magnesium beryllium mercury telluride (MgBe2HgTe4) (space group P-42m, tetragonal)
functional: SCAN+rVV10
remark: doubtful: the cell and its end members may not have kept one structure
formation energy referenced to the P-43m phases of Be3HgTe4 and Mg3HgTe4: 20.34 meV atom⁻¹